Calculated properties

Crystal & Symmetry & System & Theory & Remark & Result \\
\hline
Pt2Si & I4/mmm & freestanding 0.92-nm-diameter nanowire oriented along the [110] direction, Pt16Si8 per period, 24 atoms in total & DFT (r2SCAN) & - & share of the bulk's bonds lost in the ideal cut (bonds of up to 2.97 Å) 23 %; share of undercoordinated atoms in the ideal cut 75 % \\
c-In2O3 & - & C_i defect, +4 charge state, excluding phonon scattering by free carriers & HSE06 (partly with r2SCAN force constants) + T-matrix and Boltzmann transport & the same calculation in r2SCAN missed its lab check on dopants that give free carriers; the defect's scattering is probably a little low & lattice thermal conductivity at 300 K (1e17 defects/cm³) 12.7 W/(m K); lattice thermal conductivity at 300 K (1e18 defects/cm³) 12.6 W/(m K); lattice thermal conductivity at 300 K (1e19 defects/cm³) 11.8 W/(m K); lattice thermal conductivity at 300 K (1e20 defects/cm³) 8.20 W/(m K) \\
thermal ALD of MoSi2 from Mo(C6H6)2 followed by SiCl4 and then H2 on the Si-terminated h-MoSi2(10-11) surface & - & doses: 10 Pa for 2 s then 100 Pa for 10 s then 100 Pa for 10 s, with 5 s purges & a mean-field microkinetic model on RPBE//rev-vdW-DF2 (worse than guessing on published processes) & this model missed its lab check; the model has no sink for the precursor's carbon, so any that stays limits growth; no growth of MoSi2; that may be false, as this functional puts deposition too far uphill & net Mo growth per cycle (100 °C) 0.00 atoms/nm²; net Si growth per cycle (100 °C) 0.00 atoms/nm²; net Mo growth per cycle (200 °C) 0.00 atoms/nm²; net Si growth per cycle (200 °C) 0.00 atoms/nm²; net Mo growth per cycle (300 °C) 0.00 atoms/nm²; net Si growth per cycle (300 °C) 0.00 atoms/nm² \\
reaction Ru(cymene)(chd)* → Ru(chd)* + cymene* on Ru(10-15) precovered with 0.6 cymene per nm² & - & 1.69 nm² cell, chd: 1,3-cyclohexadiene, cymene: p-cymene & optB88-vdW//rev-vdW-DF2 & the same calculation in rev-vdW-DF2 missed its lab check on clean surfaces' barriers; an adsorbate's ring lies on the surface, and has nearly left its metal; it may split as it lands; the barrier may be far too high, as the path may not begin at the reactant's lowest pose; the search may have missed a lower arrangement of the layer & activation barrier from the adsorbed reactant 0.72 eV \\
WSSe (Se-W-S upward) atop WSSe (S-W-Se upward), AbA AbA stacked & - & under +2% biaxial strain, stacking listed bottom to top, anions in uppercase & rev-vdW-DF2 & not checked against measurements; sensitive to the choice of valence shells & energy relative to AbA BcB stacking 70.64 meV per unit cell; interlayer spacing between the facing atomic planes 3.809 Å \\
bare hexagonal La2O3(0001) & - & Si atom (in Cl3Si; bonded to 3 Cl, and to O of the surface) of reacted SiCl4 (split into Cl3Si (on La and O) and Cl (on La)), coverage 0.83 per nm² & HSE06 ΔSCF on r2SCAN+rVV10 geometries & its lab check passed, but had no case like this; other products may be lower; a little less sure, as it converged slowly & core-level Si 2p3/2 binding energy (from the vacuum level of the adsorbate-free surface, calibrated to one measured line) 108.32 eV \\
clean RuO2(110) surface & - & recoil ejection of O from the surface, outermost O atom with 2 O-Ru bonds to the surface, recoil along the outward surface normal, 1.18 nm² cell, 0 K & PBEsol on r2SCAN geometries & not checked against measurements & frozen-atom removal energy (to take neutral O far away with every atom frozen) 6.23 eV \\
reactant complex of the gas-phase ligand exchange Al(CH3)2Cl + Si(CH3)3(N(CH3)2) → Al(N(CH3)2)(CH3)Cl + Si(CH3)4 & - & in the singlet electronic state & r2SCAN-D4//ωB97X-D3(BJ) & not checked against measurements & enthalpy at 298 K relative to the separated reactants -117.3 kJ/mol \\
amorphous ternary oxide containing indium and zinc in a mole ratio of 1 to 1 & - & In atom (bonded to 5 O; 3.59 Å from the defect) at interstitial H (charge -1; as a hydroxyl; nearest metals In at 2.6 Å, In at 2.7 Å, In at 3.2 Å, In at 3.2 Å and In at 3.4 Å) & HSE06 on r2SCAN geometries & such values missed their lab check, which had only other elements; a learned potential made the glass; it may ionize in a larger cell; metals trap two of the electrons, and in HSE06 such forms are almost never as stable as charge +1 & quadrupole coupling C_Q of ¹¹⁵In -308 MHz \\
gaseous V(NHMe)4⁻ & - & triplet, anion of: tetrakis(methylamido)vanadium & ωB97X-D3(BJ) & - & V-N distance (center to ligand) 1.963 Å; smallest N-V-N angle 99 degrees; largest N-V-N angle 130 degrees \\
amorphous ternary oxide containing gallium and zinc in a mole ratio of 1 to 1 & - & hydroxyl's H at interstitial H (charge +1) & LAK on r2SCAN geometries & such values missed their lab check, which had only other elements; a learned potential made the glass; some sites include a lasting rearrangement of the glass & size of the quadrupole coupling C_Q of ²H (mean over the 9 sites where its O is bonded to 1 Ga and 2 Zn) 0.211 MHz; size of the quadrupole coupling C_Q of ²H (mean over the 5 sites where its O is bonded to 3 Zn) 0.269 MHz \\
gaseous NbMe3 & - & name: trimethylniobium & G0W0@ωB97X-D3(BJ)//ωB97X-D3(BJ) & not checked against measurements & binding energy of occupied level 1 (counted from the highest, with levels of like energy grouped) 7.0 eV; binding energy of occupied level 2 (counted from the highest, with levels of like energy grouped) 7.4 eV; binding energy of occupied level 3 (counted from the highest, with levels of like energy grouped) 9.5 eV; binding energy of occupied level 4 (counted from the highest, with levels of like energy grouped) 9.7 eV; binding energy of occupied level 5 (counted from the highest, with levels of like energy grouped) 10.5 eV; binding energy of occupied level 6 (counted from the highest, with levels of like energy grouped) 13.5 eV \\
p(2×2) asymmetric-dimer phase of clean Si0.5Ge0.5(100) & - & intact adsorbed aniline, surface coverage 0.82 nm⁻² & r2SCAN on r2SCAN+rVV10 geometries & one random arrangement of the alloy & shift of the vacuum level by the adsorbate (relative to the adsorbate-free surface) -0.96 eV \\
(10-10)-oriented LaCl3 surface & - & reaction La* + DME(g) → La(DME)* (DME = 1,2-dimethoxyethane) at a top La atom (originally bonded to 8 Cl), in-plane supercell area: 1.96 nm2 & r2SCAN+rVV10 & not checked against measurements & reaction energy of the ligand's uptake -1.29 eV \\
α-cristobalite SiO2(101) with 4.9 single silanols per nm² & - & band of the Si-O stretch of OH bonded to Si (mixed with the motion of the slab's own bonds; the lower in wavenumber of 2 such; one mode per cell) at the reacting site before the step O-HfI3* + H2O → O-HfI2(OH)* + HI (earlier: HfI4 binds at O-H and loses I as HI), 1.6 nm² cell & DFT (PBEsol) & not checked against measurements & infrared intensity (per cell, field normal to the surface) 12 km/mol \\
ordered Mg0.5Zn0.5O & Pmc21 & Si_O defect, ordered alloy, lattice site 2a, coordination shell Mg ×2, Zn ×2 at avg. 1.98 Å, μ_i = μ_i(pure element) & r2SCAN with HSE06 band edges & an unsure finite-size correction; not checked against measurements & formation energy with Fermi level in mid gap 3.27 eV; most stable charge with Fermi level in mid gap 4 e \\
interstitial H at the Σ5 (210)[001] symmetric tilt grain boundary in diamond-cubic Si & - & charge +1, one solute atom per 0.99 nm² & DD-PBE0 & not checked against measurements; no finite-size charge correction & segregation energy from an interstitial site in bulk Si (negative if bound) (most stable site) -0.35 eV \\
m-ZrO2(-111) with a fluorinated surface holding 18.0 F atoms per nm² & - & etch step *ZrF4 + *O + HF(g) + HF(g) → *ZrF4-F + *O-H + HF(g) (HF splitting its H-F bond over ZrF4 and O, with a second HF as the proton's relay), initial-state d(Zr–O) = 1.97, 1.99, 2.24 Å, d(Zr–F) = 2.02, 2.07, 2.16, 2.36 Å, 1.33 nm² surface cell & RPBE//r2SCAN+rVV10 & not checked against measurements; a better way to the gas may need less; the surface is metastable, as it has a lower form & overall barrier (largest rise from any state to a later one, desorption included) 1.49 eV \\
reaction MoCp(CO)2* → Mo(CO)2* + (Cp)* on Mo(110) precovered with 11.4 O per nm² & - & periodic surface cell of 1.75 square nanometres & harmonic transition-state theory on optB88-vdW//rev-vdW-DF2 & the same calculation in rev-vdW-DF2 missed its lab check on clean surfaces' barriers; the layer has a lower arrangement that the search missed; the barrier may be far too high, as the path may not begin at the reactant's lowest pose; the surface itself rearranges; the layer rearranges into a higher form than its reference, and a lower one may exist; the saddle is mainly another motion than the bond's breaking & log10 of the forward rate constant in s⁻¹ (200 °C) -15.6; log10 of the forward rate constant in s⁻¹ (300 °C) -10.3; log10 of the forward rate constant in s⁻¹ (400 °C) -6.6 \\
monoclinic HfO2 & P21/c & Y_Hf–Ti_Hf center, lowest-energy structure taken separately for each charge & hybrid DFT (HSE06) & the pair may not be bound; the supercell may bias an open shell's anisotropy; not checked against measurements & lowest principal value of the elastic dipole (positive if it expands the crystal) (charge -3, Fermi level at the valence band top) 8.0 eV; middle principal value of the elastic dipole (positive if it expands the crystal) (charge -3, Fermi level at the valence band top) 11.3 eV; highest principal value of the elastic dipole (positive if it expands the crystal) (charge -3, Fermi level at the valence band top) 24.2 eV \\
amorphous ternary oxide containing indium and gallium in a mole ratio of 1 to 1 & - & In atom (bonded to 4 O and 1 H; to 5 O without the defect; 2.22 Å from the defect) at an O vacancy holding two H (charge +2; as one H on metal and a hydroxyl; the missing O was bonded to 2 In and 2 Ga; nearest metals Ga at 2.0 Å, In at 2.3 Å, Ga at 2.3 Å, In at 3.0 Å and In at 3.3 Å) & HSE06 on r2SCAN geometries & such values missed their lab check, which had only other elements; a learned potential made the glass; the sign means little, as η is near 1 & quadrupole coupling C_Q of ¹¹⁵In 267 MHz \\
interstitial molecular O2 in amorphous In-Ga-Zn-O with In:Ga:Zn of 1:4:1 & - & - & DFT (r2SCAN) & a learned potential made the glass; not checked against measurements; it may sooner change its charge at most sites; a lower hop is often missed; one hop doesn't show how mobile it is & standard deviation over sites beside voids of the lowest single-hop barrier (charge 0, O2 moves to another place) 0.73 eV \\
Ni2Si & Pnma & free-standing 1.75 nm thick (001) film, 30 atomic layers, both faces Ni-terminated and cut 0.64 Å above the next Si layer & DFT (r2SCAN) & - & density of states at the Fermi level 0.475 states/(eV atom) \\
F on O's site in amorphous Ga-Zn oxide (Ga:Zn = 5:1) & - & charge +1, as a fluoride ion, with F bonded to Ga at 1.88 Å, Ga at 1.97 Å, Ga at 2.29 Å & DFT (r2SCAN) & a learned potential made the glass; it settled at another place or with other bonds & highest harmonic wavenumber of the defect's atoms, with the host held 526 cm-1; Bader charge of that F -0.81 e \\
a-InGaZnO4 obtained at a quenching rate of 3 K ps⁻¹ & - & O atom (of a hydroxyl; neighbours Ga at 1.95 Å (which has 5 O), In at 2.12 Å (6 O); H at 0.982 Å; 0.98 Å from the defect) at interstitial H (charge +1; as a hydroxyl; nearest metals Ga at 2.3 Å, Ga at 2.6 Å, In at 2.8 Å, Zn at 2.9 Å and In at 3.0 Å), broadening of 1 eV, energy axis shifted so the ZnO peak matches experiment & r2SCAN with a full core hole & such values missed their lab check; a learned potential made the glass; includes a lasting rearrangement of the glass & onset of the O K-edge absorption (where the cross-section reaches 0.25 Mb) 533.43 eV; centroid of the O K-edge absorption (over 528 to 548 eV) 539.68 eV; peak energy of the O K-edge absorption (1st of 2 peaks) 535.5 eV; peak energy of the O K-edge absorption (2nd of 2 peaks) 538.4 eV \\
near-interface V_As in a pseudomorphic In0.5Ga0.5As/InP(001) heterostructure & - & In0.5Ga0.5As side of interface 1, d = 6.6 Å, NN = 2 Ga + 2 In & hybrid DFT (HSE06) & one site in one model; one charge is only metastable; not converged with the cell's size; this method missed its lab check; includes rebonding & mass-weighted displacement ΔQ between the charge states (+1/-1) 12.2 amu^½ Å \\
BN & F-43m & C on B's site next to C on N's site, charge 0, C3v symmetry, atom: one of the defect's two C, with 1 C and 3 B as neighbours & DFT (r2SCAN) & - & on-site force constant (stiffest axis, with all other atoms held) 45.0 eV/Å²; on-site force constant (middle axis, with all other atoms held) 44.7 eV/Å²; on-site force constant (softest axis, with all other atoms held) 44.6 eV/Å² \\
reaction RuCl2(CO)3* + H* → RuCl(CO)3* + HCl* on Ru/Si-terminated CsCl-type RuSi(110) precovered with 10.3 H per nm² & - & periodic surface cell of 0.97 square nanometres & harmonic transition-state theory on RPBE//rev-vdW-DF2 & an adsorbed state may be short-lived; may be too fast, as any rise to the separated fragments isn't counted & log10 of the forward rate constant in s⁻¹ (200 °C, per site at unit coverages) 2.1; log10 of the forward rate constant in s⁻¹ (300 °C, per site at unit coverages) 4.1; log10 of the forward rate constant in s⁻¹ (400 °C, per site at unit coverages) 5.5 \\
extra hydrogen atom in an interstitial position near the boundary between HfO2 (amorphous) and WS2 (monolayer) & - & ML WS2, d = 0.4 Å from interface 2, coordinated by 1 O for q = +1 and by 1 Hf for q = -1 & HSE06+D3(BJ) & one site in one model; this method missed its lab check & isotropic W-183 hyperfine coupling of the atom with the most spin (charge state 0) 36.9 MHz \\
reaction 23/2 NiAl(s) + Ni(iPr-amd)2(g) → 5/2 Ni5Al3(s) + 4 AlN(s) + 15/2 C(s) + 17/2 CH4(g) & - & iPr-amd: N,N'-diisopropylacetamidinate & rev-vdW-DF2 & this method missed its lab check, putting depositions too far uphill & electronic reaction energy -12.91 eV; reaction free energy with each gas at 1 bar (200 °C) -17.78 eV; reaction free energy with each gas at 1 bar (300 °C) -18.63 eV; reaction free energy with each gas at 1 bar (400 °C) -19.46 eV \\
Mg- and Nb-codoped o-Hf0.5Zr0.5O2 (Pca2₁), Mg at 6.25% and Nb at 12.5% of the cation sublattice & - & stress-free, single Hf13Zr13Nb4Mg2O64 special quasirandom structure, collective polarization reversal through the Pbcm intermediate with oxygen crossing the cation planes & DFT (r2SCAN) & not checked against measurements & switching barrier 155.8 meV per formula unit; energy of the reversed state relative to the start, with the dopants left in place 4.4 meV per formula unit; spontaneous polarization (half the charge switched along c) 71.2 μC/cm² \\
TiCl4(ads) → TiCl3(ads) + Cl(ads) on Al-terminated Al3Ti(110), CH3CH(CH2)CH3-precovered at 3.6 nm⁻² & - & periodic surface cell of 1.4 square nanometres & rev-vdW-DF2 & this method missed its lab check on clean surfaces' barriers; the layer rearranges into a higher form than its reference, and a lower one may exist; getting through the layer probably has a higher barrier & activation barrier from the adsorbed reactant 0.92 eV; energy of the transition state relative to the gas-phase reactant 0.33 eV \\